DFT results

At the DFT (PBEsol) level, cubic Ca2PdAu in Fm-3m shows a bulk modulus B_0 of 60 GPa.
According to HSE06 hybrid DFT, tetragonal Cr3MnGa2 in P4mm has a bulk modulus B_0 of 216 GPa.
At the PET-OMat-S (machine-learned potential) level, tetragonal Mg3Sc4Hf in P4/mmm shows a bulk modulus B_0 of 52 GPa.
According to DFT (PBEsol), SnO2 in Fddd has a bulk modulus B_0 of 152 GPa. As measured, SnO2 (P42/mnm) has a bulk modulus of 212.3 GPa (adiabatic).
According to DFT (PBEsol), rhombohedral Li2AgBiF6 in R3 has a bulk modulus B_0 of 40 GPa.
At the HSE06 hybrid DFT level, tetragonal ordered GaTe0.5Se0.5 in P4mm shows a bulk modulus B_0 of 47 GPa.
According to DFT (PBEsol), orthorhombic Ta2NbWMo2 in Cmmm has a bulk modulus B_0 of 248 GPa.
According to PET-MAD-S 1.6 (machine-learned potential), tetragonal ordered Mg0.6Zn0.4Se in I-4m2 has a bulk modulus B_0 of 52 GPa.